Calculated properties

Compound, System, Theory, d(Si–H) of the new bond in the product [Å]
H-terminated Si(111) (one H per surface Si atom), "etch step (*Si)GeCl3 + HF(g) + H2O(g) → *SiH + GeCl3F(g) + H2O(g) (HF breaking the last Ge-Si back bond, with H2O as the proton's relay), 1.15 nm² cell", r²SCAN+rVV10, 1.49